When an O dangling bond (backed by two Hf) near the interface of amorphous HfO2 on monolayer WS2 (1.1 Å into the amorphous HfO2 from interface 2, total charge 0, reaction: O-H + H′2 → O-H′ + HH′) is calculated with r2SCAN+rVV10 (remark: one path at one site in one model; not checked against measurements), the reactant-state energy measured from the neutral passivated site and a gas-phase H2 molecule at infinite separation is 0.35 eV, the energy at the top of the reaction barrier, taking the isolated uncharged passivated site plus H2 in vacuum as zero is 3.12 eV and the E_final − [E(isolated neutral passivated site) + E(H2, gas)] is 0.35 eV.
We ran transition-state theory on optB88-vdW//r2SCAN+rVV10 on the reaction SiH3(NiPr2) → SiH2(NiPr2)* + H* (SiH3(NiPr2) = (diisopropylamino)silane) at a full inhibitor layer of (dimethylamino)trimethylsilane (bound by SiMe3(NMe2) → SiC5H14N* + ½ H2; 2.0 per nm²), less one molecule per cell, on bare Mo(110) slab (10 Pa gas pressure, 1.54 nm² cell) (remark: not checked against measurements; an upper limit; other bonds change too; with estimated vibrations) and found that its log₁₀ of the net reaction rate per surface site (s⁻¹) at 150 °C, side reactions ignored is 4.3, its log₁₀ of the net reaction rate per surface site (s⁻¹) at 250 °C, side reactions ignored is 4.3 and its log₁₀ of the net reaction rate per surface site (s⁻¹) at 350 °C, side reactions ignored is 4.3.